Simulation summary

* naquite (FeSi), (001) surface, 4.4 Å film: DFT-PBEsol mean distance to the nearest neighbour 2.292 Å, distance between the film's outermost nuclei 2.926 Å, shortest distance between two atoms 2.253 Å